First-principles data

According to GGA-PBEsol, a neutral Mn-on-Fe antisite in Hf2Mn3Fe (space group R-3m) (24-atom cell) (remark: doubtful: the average over energy may be far from the value at the Fermi level itself, and can even change the other way) has a density of electronic states g(E) within roughly 0.4 eV on either side of the Fermi level of 1.111 states/eV per atom.

At the GGA-PBEsol level, a neutral Au antisite on the Cu site in tetragonal CuAu6Pd (space group P4/mmm) (calculated in a cell of 32 atoms) shows a density of electronic states g(E) within roughly 0.4 eV on either side of the Fermi level of 0.317 states/eV per atom.

According to HSE06 hybrid DFT, Ag4GeSb3Te8 (space group R-3m) has a density of electronic states g(E) within roughly 0.4 eV on either side of the Fermi level of 0.222 states/eV per atom.

At the HSE06 hybrid DFT level, a neutral missing Zn atom (site 1 of 3) in monoclinic Zn9CaSr2 (space group C2/m) (calculated in a cell of 36 atoms) shows a density of electronic states g(E) within roughly 0.4 eV on either side of the Fermi level of 0.396 states/eV per atom.